SrBO2(OH) in P21/c | r2SCAN shifted to the HSE06 gap | 589 nm refractive index for polarization 30° off the c-axis: 1.57 | real part of the refractive index for E ∥ b at 589 nm: 1.64 | index of refraction at 589 nm along a principal axis tilted 53° from a: 1.65
SrHoSi4N7 in P63mc | HSE06 (remark: 4f levels left out) | computed lowest direct bandgap: 4.36 eV
Sr2Mn2O4Se in Pnma | r2SCAN | separation of the two highest valence bands in the VBM spin channel: 0.22 eV
Cs3Sc2US6 (cesium scandium uranium sulfide) in C2/m | r2SCAN+rVV10 | net magnetization: 0.25 μB/atom
VS in P-6m2 | HSE06 | maximum absolute local magnetic moment on V (atomic-sphere integration): 1.91 μB
Li2InVF6 (lithium indium vanadium fluoride) in P1 | r2SCAN+U | m*_DOS (electrons): 12 m₀ | 300 K effective density of conduction-band states NC: 9.9e+20 cm^-3 | energy of the next same-spin conduction band above the lowest conduction band: 1.56 eV | absolute energy difference between the majority- and minority-spin conduction band edges: 1.24 eV | mh*: 8.0 m₀ | effective hole mass for density of states calculations: 6.6 m₀
Sr3ReO6 (strontium rhenium oxide) in P21/c | r2SCAN | computed band gap in the presence of spin-orbit coupling: 0.00 eV
Nowotny chimney-ladder Rh17Ge22 | r2SCAN | mean atomic volume: 16.0 Å³/atom
K4GeSiSe6 in P1 | r2SCAN+rVV10 | Si–Se nearest-neighbor distance: 2.22 Å | Ge–Se nearest-neighbor distance: 2.30 Å | K–Se nearest-neighbor distance: 3.26 Å
Li4Al3Ge3O12I in P-43n | r2SCAN | ΔEf: -2.42 eV per atom
RbCaI3 (rubidium calcium iodide) in Cmcm | r2SCAN+rVV10 | Ca–I nearest-neighbor distance: 3.09 Å | Rb–I nearest-neighbor distance: 3.63 Å
ZnGa2Se4 in P-42m | r2SCAN shifted to the HSE06 gap | refractive index in the long-wavelength limit: 2.58 | clamped-ion dielectric permittivity ε(∞): 6.67 | n(589 nm): 2.82 | long-wavelength Δn: 0.022 | birefringence at a wavelength of 589 nm: 0.008 | direct-transition absorption onset at α = 1 × 10⁴ cm⁻¹: 2.24 eV